| formula | space group | functional | density of states N(E) averaged over approximately EF ± 0.4 eV [states/eV per atom] |
|---|---|---|---|
| TaVS5 | P-1, triclinic | DFT (PBEsol) | 0.509 |